NaIn2I2Cl (C2/c)
functional: PBEsol
formation energy from the elements: -0.9 eV atom⁻¹

Sr2MgTeO6 (C2/m)
functional: LDA
remark: doubtful: it includes the strain energy of another functional's geometry
formation energy from the elements: -2.7 eV atom⁻¹

Sc2ZrPt3 (Immm)
functional: HSE06
formation energy from the elements: -1.3 eV atom⁻¹

Os2O5 (C2/m)
functional: MACE-MPA-0 (machine-learned potential)
formation energy from the elements: -1.0 eV atom⁻¹

Li2ZnSiS4 (I-42m)
functional: WC
formation energy from the elements: -1.0 eV atom⁻¹

ZrV2Ru3 (P4/mmm)
functional: PET-MAD-S 1.6 (machine-learned potential)
formation energy from the elements: -0.4 eV atom⁻¹

CaBiO3 (R3)
functional: r2SCAN+D3(BJ)-ATM
formation energy from the elements: -2.1 eV atom⁻¹

HfTaAl2 (Cmmm)
functional: HSE06
remark: doubtful: it includes the strain energy of another functional's geometry
formation energy from the elements: -0.3 eV atom⁻¹

LaOH (F-43m)
functional: LDA
formation energy from the elements: -2.4 eV atom⁻¹

RhZnAl4 (I4_1/amd)
functional: PBEsol
formation energy from the elements: -0.4 eV atom⁻¹

AlBN2 (P-4m2)
functional: PET-OMat-S (machine-learned potential)
formation energy from the elements: -1.0 eV atom⁻¹

CuCdAlTe3 (Cm)
functional: PBEsol
formation energy from the elements: -0.3 eV atom⁻¹

FrMnCl3 (P6_3/mmc)
functional: r²SCAN
remark: not the ground state
formation energy from the elements: -1.9 eV atom⁻¹

LiLa2CuO2Te2 (P-4m2)
functional: PBEsol
formation energy from the elements: -2.1 eV atom⁻¹

Mg3Pd4Al2 (P-3m1)
functional: r²SCAN
formation energy from the elements: -0.7 eV atom⁻¹

WV3C4 (P-6m2)
functional: HSE06
remark: doubtful: it includes the strain energy of another functional's geometry
formation energy from the elements: -0.1 eV atom⁻¹

SrGeTa2O8 (C2/m)
functional: r²SCAN
formation energy from the elements: -2.7 eV atom⁻¹

Ni4ZnAs3 (P-6m2)
functional: LDA
remark: doubtful: it includes the strain energy of another functional's geometry
formation energy from the elements: -0.2 eV atom⁻¹

YHfAg4 (Cmmm)
functional: r2SCAN-L
remark: doubtful: it includes the strain energy of another functional's geometry
formation energy from the elements: -0.1 eV atom⁻¹

GePtO4 (I4_1md)
functional: r²SCAN
formation energy from the elements: -1.2 eV atom⁻¹

Pb3Sn2S5 (R-3m)
functional: HSE06
formation energy from the elements: -0.5 eV atom⁻¹

Cs4KNaAt6 (C2/m)
functional: HSE06
formation energy from the elements: -1.7 eV atom⁻¹

NiSiO3 (R-3)
functional: r2SCAN+rVV10
formation energy from the elements: -2.2 eV atom⁻¹

BaPbF6 (R-3)
functional: PBEsol
formation energy from the elements: -2.7 eV atom⁻¹